DFT results

crystal  space group  case  method  remark  result
purple gold  Fm3̄m  Ta impurity, chemical-potential range limited by precipitation of the pure elements or by vacancies forming spontaneously, without other compounds as competing phases  PBEsol on r2SCAN geometries  the same calculation in r2SCAN missed its lab check  equilibrium activation energy for diffusion by the Al vacancy mechanism, relative to its most stable site (Au-rich limit) 2.34 eV; equilibrium activation energy Q for diffusion via Al vacancies in the Al-rich limit, measured from its lowest-energy site 3.02 eV
niobium trialuminide  I4/mmm  Cd impurity, chemical-potential range limited by precipitation of the pure elements or by vacancies forming spontaneously, without other compounds as competing phases  RPBE on r2SCAN geometries  the same calculation in r2SCAN missed its lab check  equilibrium activation energy for diffusion by the Al vacancy mechanism, relative to its most stable site (Nb-rich limit) 2.41 eV; equilibrium activation energy Q for diffusion via Al vacancies in the Al-rich limit, measured from its lowest-energy site 2.97 eV
TiAl3  I4/mmm  dissolved Sb, rich limits set by the pure elements or spontaneous vacancies, ignoring other compounds  PBEsol on r2SCAN geometries  the same calculation in r2SCAN missed its lab check; this route is in doubt  equilibrium activation energy for diffusion by the Al vacancy mechanism, relative to its most stable site (Ti-rich limit) 2.52 eV; equilibrium activation energy Q for diffusion via Al vacancies in the Al-rich limit, measured from its lowest-energy site 3.06 eV